Simulation summary

compound & space group & system & theory & remark & result & experimental value \\
\hline
Ti$_{6}$CN$_{5}$ & P-1, no. 2 & - & r2SCAN meta-GGA & - & density of states within about 0.4 eV of the Fermi level 0.383 states/eV per atom & - \\
SnPtS$_{4}$ & Imma, no. 74 & (110) slab, 10.2 Å thick & DFT (PBE) & doubtful: it includes the strain energy of another functional's geometry & surface energy 0.55 J/m² & - \\
3C-SiC & - & (110) slab, slab thickness 14.0 Å, H-passivated & DFT (PBE) & - & distance between the film's outermost nuclei other than H 12.36 Å; shortest distance between two atoms other than H 1.875 Å & - \\
zinc-blende SiGe & F-43m & - & r2SCAN meta-GGA & - & computed band gap 0.83 eV & Si0.5Ge0.5 (alloy, amorphous): optical gap 1.45 eV (film, hydrogenated a-Si,Ge:H, about 50 at.% Ge, glow discharge, Tauc plot) \\